Simulation summary

Cu2CdGeTe3S (Cm) by r2SCAN+rVV10 → shortest Cu–S bond length 2.27 Å, shortest Ge–S bond length 2.30 Å, shortest Cu–Te bond length 2.56 Å, shortest Cd–S bond length 2.58 Å
AlGaO2 (No. 166), T = 600 K by DFT (r2SCAN) (remark: These force constants put the top of the spectrum at 736 cm⁻¹, where frozen waves give 822, so the fit is doubtful) → frequency at 50% cumulative lattice thermal conductivity for 100 nm grains 268 cm^-1, frequency at 90% cumulative lattice thermal conductivity for 100 nm grains 515 cm^-1
PtSeS (No. 11) by r2SCAN+rVV10 → first moment of the normalized platinum partial phonon density of states 149 cm^-1, first moment of the normalized selenium partial phonon density of states 185 cm^-1, first moment of the normalized sulfur partial phonon density of states 291 cm^-1
4H-SnS2, T = 300 K by r2SCAN+rVV10 → cubic force at classical thermal amplitudes (% of harmonic) 15, % of heat-carrying phonon scattering from 4ph processes 4, coherence contribution to lattice thermal conductivity in percent 1
Pb2O(SeO4) (C2/m) by DFT (r2SCAN) → highest longitudinal-optic (LO) polar mode frequency 891 cm^-1
RhGaCa2O5 (No. 36) by DFT (r2SCAN) → average second-order on-site IFC of Ca atoms 136 N/m, average second-order on-site IFC of Ga atoms 321 N/m, average second-order on-site IFC of Rh atoms 458 N/m, average second-order on-site IFC of O atoms 198 N/m
Ba3Se2S (Immm), at 300 K by r2SCAN+rVV10 → cutoff frequency for 50% of the phonon heat transport 45 cm^-1, cutoff frequency for 90% of the phonon heat transport 90 cm^-1
SnP3 (No. 166), conduction electrons by HSE06 with spin–orbit coupling → Seebeck coefficient at 900 K and a carrier concentration of 1e+18 cm⁻³ 7 uV/K, Seebeck coefficient at 900 K and a carrier concentration of 1e+19 cm⁻³ 7 uV/K, Seebeck coefficient at 900 K and a carrier concentration of 1e+20 cm⁻³ 7 uV/K, Seebeck coefficient at 900 K and a carrier concentration of 1e+21 cm⁻³ 9 uV/K
In2Ni3S2 (No. 166) by DFT (r2SCAN) → unscreened plasma frequency 3.2 eV, root-mean-square Fermi velocity 0.40 ×10⁶ m/s, electron–phonon coupling-weighted log-average phonon energy ħω_log 17 meV, Allen–Dynes root-mean-square phonon frequency ω2 24 meV, λ⟨ω²⟩ 150 meV², energy below which phonons contribute 50% of the EPC constant λ 16 meV
δ′-SrSiO3 (No. 14) by DFT (r2SCAN) → r.m.s. amplitude of vibration of strontium parallel to the a axis at 298 K 0.077 Å, root-mean-square displacement of strontium atoms along b at 298 K 0.093 Å, √⟨u_c²⟩ of Sr at 298 K 0.081 Å, r.m.s. amplitude of vibration of silicon parallel to the a axis at 298 K 0.070 Å, root-mean-square displacement of silicon atoms along b at 298 K 0.073 Å, √⟨u_c²⟩ of Si at 298 K 0.070 Å
AlGaSb2 (No. 160), conduction electrons by r2SCAN with spin–orbit coupling (remark: The undoped crystal's own electrons and holes change the coefficient by 10 μV/K or more up to 10¹⁸ per cm³ at 900 K, and the second set's often at heavier doping and lower temperature too. Those values hang on the gap, and on giving electrons and holes the same relaxation time. r2SCAN usually makes a gap too narrow. HSE06 gives these bands a gap of 0.81 eV) → Seebeck coefficient at 600 K and a carrier concentration of 1e+18 cm⁻³ -308 uV/K, Seebeck coefficient at 600 K and a carrier concentration of 1e+19 cm⁻³ -187 uV/K, Seebeck coefficient at 600 K and a carrier concentration of 1e+20 cm⁻³ -129 uV/K
AgBiSnS4 (Imma) by hybrid DFT (HSE06) → electronic contribution to the dielectric constant 8.05, optical index n 2.84, optical birefringence 0.100, reflectance in the transparent region below the gap 0.229, electronic contribution to the polarizability 28.4 Å³ per formula unit
CuGaSeS (Cc) by DFT (r2SCAN) → highest longitudinal-optic (LO) polar mode frequency 367 cm^-1
WSeS (No. 164) by r2SCAN and r2SCAN+rVV10 → highest longitudinal-optic (LO) polar mode frequency 420 cm^-1
SrAl2TeO6 (C2/c) by DFT (r2SCAN) → constant-volume specific heat capacity at 298 K 0.496 kJ/(kg K)
SrSbF5 (No. 57), T = 300 K by DFT (r2SCAN) → cubic force at classical thermal amplitudes (% of harmonic) 20, % of heat-carrying phonon scattering from 4ph processes 18, coherence contribution to lattice thermal conductivity in percent 48
PdTa2Se2S4 (No. 12) by r2SCAN with spin–orbit coupling (remark: The undoped crystal's own electrons and holes change the coefficient by 10 μV/K or more up to 10²⁰ per cm³ at 300 K, up to 10²⁰ at 600 K and up to 10²¹ at 900 K, and the second set's often at heavier doping and lower temperature too. Those values, of which some even have their sign reversed, hang on the overlap, and on giving electrons and holes the same relaxation time. r2SCAN can close a real gap. HSE06 gives these bands no gap) → intrinsic S(300 K) along the σ_max axis -19 uV/K, intrinsic S(600 K) along the σ_max axis -20 uV/K, intrinsic S(900 K) along the σ_max axis -18 uV/K, undoped Seebeck coefficient along the second-best conducting direction at 300 K -19 uV/K, undoped Seebeck coefficient along the second-best conducting direction at 600 K -31 uV/K, undoped Seebeck coefficient along the second-best conducting direction at 900 K -40 uV/K
BiSb3Te6 (No. 166), p-type conduction by HSE06 with spin–orbit coupling → Seebeck coefficient at 600 K and a carrier concentration of 1e+18 cm⁻³ 68 uV/K, Seebeck coefficient at 600 K and a carrier concentration of 1e+19 cm⁻³ 201 uV/K, Seebeck coefficient at 600 K and a carrier concentration of 1e+20 cm⁻³ 176 uV/K, Seebeck coefficient at 600 K and a carrier concentration of 1e+21 cm⁻³ 46 uV/K
V2MgO6 (No. 12), T = 300 K by DFT (r2SCAN) → median mean free path of heat-carrying phonons 4.2 nm, thermal-conductivity-weighted median phonon group velocity 3.1 km s⁻¹, thermal-conductivity-weighted median phonon lifetime 1.5 ps
Al4ZnAs4Se (No. 160) by DFT (r2SCAN) → 1D u_rms(Zn) at 0 K 0.049 Å, 1D u_rms(Al) at 0 K 0.051 Å, 1D u_rms(As) at 0 K 0.041 Å, 1D u_rms(Se) at 0 K 0.042 Å
AlGa4Co (No. 140) by DFT (r2SCAN) → intrinsic resistivity at 300 K 90.0 micro-ohm cm
BeZn2O3 (No. 44) by DFT (r2SCAN) (remark: signs depend on the cell's orientation) → optical-phonon contribution to the Pockels tensor element r51 -0.95 pm/V, optical-phonon contribution to the Pockels tensor element r13 -0.50 pm/V, optical-phonon contribution to the Pockels tensor element r23 0.98 pm/V, optical-phonon contribution to the Pockels tensor element r42 0.68 pm/V, optical-phonon contribution to the Pockels tensor element r33 0.05 pm/V
AlSrGeH (No. 156) by DFT (r2SCAN) → maximum thickness-shear-mode (TSM) coupling coefficient k² 2.0 %, maximum e31,f 0.37 C m⁻², maximum harvesting FOM (e31,f)²/(ε_0ε_r) 0.88 GPa
Ti7Ca2O16 (No. 148), p-type conduction by HSE06 with spin–orbit coupling → Seebeck coefficient at 600 K and a carrier concentration of 1e+18 cm⁻³ 766 uV/K, Seebeck coefficient at 600 K and a carrier concentration of 1e+19 cm⁻³ 567 uV/K, Seebeck coefficient at 600 K and a carrier concentration of 1e+20 cm⁻³ 370 uV/K, Seebeck coefficient at 600 K and a carrier concentration of 1e+21 cm⁻³ 186 uV/K
La4N2Te3 (No. 12), T = 600 K by r2SCAN+rVV10 → median group velocity of heat-carrying phonons along the direction of lowest thermal conductivity 1.2 km s⁻¹, median heat-carrier lifetime in the least thermally conductive direction 5.2 ps
Ga2InN3 (No. 9) by DFT (r2SCAN) → maximum thickness-shear-mode (TSM) coupling coefficient k² 1.9 %, maximum e31,f 0.53 C m⁻², maximum harvesting FOM (e31,f)²/(ε_0ε_r) 2.8 GPa
Nb3Ca2O8 (No. 12) by PBEsol+U → static dielectric constant 19.0
LaYSe3 (Pnma) by r2SCAN and r2SCAN+rVV10 → electronic contribution to the dielectric constant 8.02, ε_ionic 10.5, optical index n 2.83, optical birefringence 0.038, reflectance in the transparent region below the gap 0.229, electronic contribution to the polarizability 21.9 Å³ per formula unit
Ca2MgN2 (P21/c) by DFT (r2SCAN) → cell volume per atom 15.7 Å³/atom
L12 AgCu3 (No. 221), T = 600 K by DFT (r2SCAN) → cubic force at classical thermal amplitudes (% of harmonic) 28, % of heat-carrying phonon scattering from 4ph processes 21, coherence contribution to lattice thermal conductivity in percent 14
chalcopyrite MgGeSb2 by DFT (r2SCAN) (remark: signs depend on the cell's orientation) → nonlinear optical coefficient d14 357 pm/V
MoLa3N5 (No. 140) by DFT (r2SCAN) → shortest Mo–N bond length 1.85 Å, shortest La–N bond length 2.48 Å